r2SCAN+rVV10 predicts that the band of the rock of CH3 bonded to Si (the highest in wavenumber of 3 such; 3 modes per cell) at the reacting site after the step N-H* + SiMe3(NMe2) → N-SiMe3* + HNMe2 on α-cristobalite SiO2(101) with 4.9 NH2 per nm² (1.6 nm² cell) (remark: one of several forms of this termination; the product may have lower forms) has a band composition (share of the assigned motion) of 72 %.